Computed values

formula, space group, case, theory, result
ordered Ba₀.₇₅Sr₀.₂₅O, "Pm3̄m, #221", positive charge carriers (holes), HSE06+SOC, 300 K Seebeck coefficient when doped to 1e+18 carriers per cubic centimeter 601 μV/K; 300 K Seebeck coefficient when doped to 1e+19 carriers per cubic centimeter 406 μV/K; 300 K Seebeck coefficient when doped to 1e+20 carriers per cubic centimeter 237 μV/K; 300 K Seebeck coefficient when doped to 1e+21 carriers per cubic centimeter 111 μV/K
Sr₂Bi₂Se₅, "P3̄m1, #164", -, r2SCAN and r2SCAN+rVV10, largest ωLO among the polar modes 212 cm-1